Computed values

1. boron nitride in #216, B-site vacancy neighboring a S atom occupying a N lattice site ($\mathrm{V_{B}}$–$\mathrm{S_{N}}$), charge +1, spin 1/2, about Cs symmetry, nucleus: B with 3 N at 1.53 to 1.55 Å and 1 S at 1.89 Å, 3.08 Å from the atom with the most spin: hybrid DFT (HSE06) (remark: may be spin-contaminated) nuclear quadrupole coupling constant of ¹¹B 1.12 MHz, electric field gradient asymmetry parameter 0.34, Voronoi spin population of the atom -0.056 electrons, s-orbital spin population in the atom's PAW sphere -0.006 electrons, integrated p spin density inside the atomic PAW sphere -0.036 electrons